With rev-vdW-DF2, we obtain for the surface reaction NiHCl_ads → NiCl_ads + H_ads on NiAl(110), Al/Ni termination (remark: this method puts whole depositions too far uphill) a ΔE_rxn (species adsorbed separately) of 0.12 eV.
Calculations on the gas-phase reaction Mo2O2Cl6 → 2 MoOCl3 with optB88-vdW//PBE0-D3(BJ) (remark: not checked against measurements; a ground state's spin is unsure) yield a heat of dissociation at 298 K of 92.6 kJ/mol.
With transition-state theory on r2SCAN+rVV10, we obtain for the reaction Zr(NMe2)4 → ZrC8H24N4* (in which the surface's N-Si bond parts; Zr(NMe2)4 = tetrakis(dimethylamido)zirconium) on amorphous Si3N4 with 4.3 NH2 and 4.3 NH per nm² (1.16 nm² cell, gas at 10 Pa) (remark: this method missed its lab check on sticking probabilities; its edge-sharing tetrahedra may be unusually reactive; one patch of a glass that a learned potential made; the slab has a lower form; with estimated vibrations) a log10 of the attempt frequency for reaction from the adsorbed state in s⁻¹ at 250 °C of 10.5 and a lg(k/s⁻¹) for the reaction starting from the adsorbed state, 250 °C of -1.9.
Calculations on a single O adatom on Cu(100) with r2SCAN+rVV10 yield a shortest distance to an Cu atom at the most stable adsorption site of 1.96 angstrom, an adsorption height at the most stable site, measured from the clean surface's topmost atom of 0.84 angstrom, a q_Bader at the most stable adsorption site of -1.08 e and a magnitude of the adatom's Hirshfeld magnetic moment (spin only) at the lowest-energy site of 0.00 Bohr magnetons.